Calculated properties

CaY2ZrO6 in R3, Ba substituting for Y (site 2 of 2), 1 in 8 by MACE-MPA-0 (machine-learned potential) -> substitution energy 3.45 eV
Hg2Zn2STe3 in Cm, No. 8, point defect Cd_Zn (next to 4 Te), site fraction 1/8 by r2SCAN -> substitution energy 0.17 eV
Mg3YCu8 in Cm, No. 8, point defect Ag_Cu (site 1 of 4), site fraction 1/24 by PBEsol -> substitution energy 0.17 eV
Ta2AlC MAX phase in P63/mmc, No. 194, point defect Co_Ta, site fraction 1/16 by r²SCAN+rVV10 -> substitution energy 2.52 eV
Zr6FeBi2 in P31m, No. 157, point defect Sb_Bi, site fraction 1/6 by r²SCAN+SOC (remark: doubtful: it includes the strain energy of another functional's geometry) -> substitution energy -1.06 eV
W (tungsten) in Pm-3n, No. 223, point defect La_W (14-fold site), site fraction 1/32 by optB88-vdW (remark: doubtful: it includes the strain energy of another functional's geometry) -> substitution energy 4.92 eV
Cu10Sn3 in P63/m, In substituting for Sn, 1 in 6 by PBEsol (remark: doubtful) -> substitution energy -0.10 eV
ScPd9Ag2 in P4/mmm, No. 123, point defect Cu_Ag, site fraction 1/8 by PBEsol -> substitution energy -0.06 eV
Zr2Si (dizirconium silicide) in I4/mcm, No. 140, point defect Ir_Zr, site fraction 1/16 by TM (remark: doubtful: it includes the strain energy of another functional's geometry) -> substitution energy 0.83 eV
HfZr2Ga2 in P4/mbm, Zn substituting for Ga, 1 in 12 by PBEsol -> substitution energy 1.11 eV
NaHgPbSb in F-43m, No. 216, point defect Sn_Sb, site fraction 1/8 by r2SCAN (remark: doubtful) -> substitution energy 0.57 eV
SrLaAuSTe2 in Cmcm, Na substituting for Sr, 1 in 6 by mBEEF (remark: doubtful: it includes the strain energy of another functional's geometry) -> substitution energy 2.27 eV
Pb6Sn2Se7Te in Pm, S substituting for Se (site 4 of 7), 1 in 14 by r²SCAN+SOC (remark: doubtful: it includes the strain energy of another functional's geometry) -> substitution energy 0.04 eV
Tl5F3Br2 in C2/m, S substituting for F (4-fold site), 1 in 9 by LDA (remark: doubtful: it includes the strain energy of another functional's geometry) -> substitution energy 3.52 eV
HfIrAl5 in P4/mmm, No. 123, point defect Ta_Hf, site fraction 1/4 by PET-OMat-S (machine-learned potential) -> substitution energy 1.09 eV
ScPt2 in Fddd, No. 70, point defect Zn_Pt (next to 6 Pt and 6 Sc), site fraction 1/16 by optB88-vdW (remark: doubtful: it includes the strain energy of another functional's geometry) -> substitution energy 0.94 eV
TaCoNiAl in F-43m, No. 216, point defect Nb_Ta, site fraction 1/8 by LDA (remark: doubtful: it includes the strain energy of another functional's geometry) -> substitution energy 0.16 eV
PbZnSeTe, In substituting for Pb in a sheet, 1 in 9 by HSE06 (remark: doubtful: it includes the strain energy of another functional's geometry) -> substitution energy 0.17 eV
ZrTe in P-6m2, Sr substituting for Zr, 1 in 18 by HSE06 -> substitution energy 0.83 eV
Au3Al2 in Pnma, No. 62, point defect In_Au (next to 6 Al and 4 Au), site fraction 1/24 by r2SCAN -> substitution energy 1.37 eV
OsOCl2 in Immm, No. 71, point defect N_O, site fraction 1/9 by rVV10 (remark: doubtful) -> substitution energy 1.88 eV
Sr2Pd4CuSn3 in P-4m2, No. 115, point defect Pt_Pd (site 1 of 3), site fraction 1/16 by HSE06 -> substitution energy -0.12 eV
pyrite-type GeN2 in Pa-3, Cd substituting for Ge, 1 in 8 by PBEsol -> substitution energy 3.58 eV
TaPd in P4/nmm, Mg substituting for Pd, 1 in 16 by SCAN+rVV10 (remark: doubtful: it includes the strain energy of another functional's geometry) -> substitution energy 1.44 eV
cubic magnesium germanide, point defect Co_Mg, site fraction 1/32 by HSE06 (remark: doubtful: it includes the strain energy of another functional's geometry) -> substitution energy 0.94 eV
thortveitite-type indium germanate in C2/m, No. 12, point defect Cu_Ge, site fraction 1/6 by r2SCAN -> substitution energy 6.46 eV
LaBiAl2O6 in Imm2, No. 44, point defect Si_Bi, site fraction 1/4 by HSE06 -> substitution energy -0.48 eV
Na2Ga2GeS6 in Fdd2, No. 43, point defect Pb_Ge, site fraction 1/4 by HSE06 -> substitution energy 1.40 eV
LaY2Ir7Cu2 in C2/m, No. 12, point defect Sc_Y, site fraction 1/6 by BEEF-vdW (remark: doubtful: it includes the strain energy of another functional's geometry) -> substitution energy 0.32 eV
MnFe2Al in Fm-3m, No. 225, point defect Ti_Mn, site fraction 1/8 by r2SCAN (remark: not the ground state; doubtful) -> substitution energy -0.89 eV
Au7In6Sn2 in R3, No. 146, point defect Sb_Sn (10-fold site), site fraction 1/4 by r²SCAN+SOC (remark: doubtful: it includes the strain energy of another functional's geometry) -> substitution energy -0.08 eV
wurtz-stannite MgCu2SiSe4, point defect Pb_Si, site fraction 1/4 by BEEF-vdW (remark: doubtful: it includes the strain energy of another functional's geometry) -> substitution energy 1.05 eV